DFT results

[r²SCAN] Y migration along the Σ5 (210)[001] symmetric tilt grain boundary in fcc Rh (remark: this method missed its lab check; may depend on the cell's width): migration barrier of the Y_Rh–V_Rh complex in the [1-20] direction = 3.67 eV, migration activation energy Em of interstitial(cy) Y parallel to [001] = 2.30 eV